{"compound": "Ba3Pd2Ga2", "space_group": "Immm", "system": "(100) surface, 8.7 Å film", "method": "PBEsol", "surface energy γ [J/m2]": 0.67}
{"compound": "SrLaCo", "space_group": "Cmcm", "system": "(001) surface plane, thickness t = 9.8 Å", "method": "vdW-DF2", "surface energy γ [J/m2]": 0.69}
{"compound": "TaW2Mo4", "space_group": "Cm", "system": "(010) surface plane, thickness t = 7.9 Å", "method": "HSE12s", "remark": "doubtful: it includes the strain energy of another functional's geometry", "surface energy γ [J/m2]": 4.01}
{"compound": "Ca2Cu2Ga", "space_group": "Immm", "system": "(100) surface plane, thickness t = 6.3 Å", "method": "MACE-MPA-0 (machine-learned potential)", "surface energy γ [J/m2]": 0.74}
{"compound": "Mg4YCu2", "space_group": "R-3m", "system": "(10-11) surface plane, thickness t = 8.1 Å", "method": "r2SCAN", "surface energy γ [J/m2]": 1.01}
{"compound": "In3BiSe", "space_group": "P21/m", "system": "(100) surface plane, thickness t = 19.5 Å", "method": "HSE06", "remark": "doubtful: it includes the strain energy of another functional's geometry", "surface energy γ [J/m2]": 0.43}
{"compound": "WPt5", "space_group": "Cmmm", "system": "(010) surface, 5.9 Å film", "method": "r2SCAN", "surface energy γ [J/m2]": 1.80}
{"compound": "scandium monoxide", "space_group": "R-3m", "system": "(11-20) surface plane, thickness t = 4.9 Å", "method": "MACE-MPA-0+D3(BJ) (machine-learned potential)", "surface energy γ [J/m2]": 1.12}